Task: estimate the DFT-PBEsol result for CuZn in R-3m.
Answer: unit cell dimension a 2.630 angstrom, c lattice constant 12.45 angstrom, volumetric mass density 8.611 g cm⁻³, ⟨dNN⟩ 2.571 angstrom and minimum nearest-neighbour distance 2.571 angstrom
Measurements on CuZn (zhanghengite, Pm-3m) find a density of 8.32 g/cm³ (calculated from X-ray cell).

Q: What does PBE+D3(BJ) give for a tin dopant on an indium site (SnIn) (site 1 of 2) in In2Te5 in Cmc21 (Sn doping level: 25%)?
A: The unit cell dimension a is 4.277 angstrom, the b is 16.38 angstrom, the c lattice constant is 13.14 angstrom, the average distance from the impurity site to the 4 nearest atoms is 3.006 angstrom and the change in cell volume per atom is -0.886 %.

Task: estimate the DFT-r2SCAN result for B2Ru2Th in Fddd.
Answer: unit cell dimension a 6.525 angstrom, b 9.021 angstrom, c lattice constant 10.10 angstrom, volumetric mass density 10.19 g cm⁻³, ⟨dNN⟩ 2.240 angstrom and minimum nearest-neighbour distance 2.082 angstrom

Task: estimate the DFT-PBE result for Al3CuLa in I4mm.
Answer: unit cell dimension a 4.304 angstrom, c lattice constant 10.69 angstrom, volumetric mass density 4.753 g cm⁻³, ⟨dNN⟩ 2.609 angstrom and minimum nearest-neighbour distance 2.436 angstrom